DFT results

[r²SCAN+rVV10] hexagonal K2CrF6: theoretical band gap = 0.77 eV
[r2SCAN] TlCu2GaSe4 [I-4, tetragonal]: volume = 23.7 Å³ per atom
[r2SCAN] ThP2 [I4mm, tetragonal]: density = 7.23 g/cm³, energy above competing phases = 13 meV/atom, cohesive energy = 5.49 eV/atom, states at Fermi level = 0.36 per eV per atom
[r2SCAN] Mg2CoNi3 [R-3m]: magnetic moment = 0.47 μB per atom
[PBE] TaReGe [Pnma, orthorhombic]: volume = 16.3 Å³ per atom
[r²SCAN+rVV10] Ba2ScVO6 [Cmc2_1, orthorhombic]: density = 4.68 g/cm³, energy above competing phases = 115 meV/atom, cohesive energy = 6.32 eV/atom
[r2SCAN] CsHg2AlS4 [C222_1, orthorhombic]: magnetic moment = 0.00 μB per atom
[r2SCAN] CsCd4As3 [P4/mmm]: formation energy = -0.37 eV per atom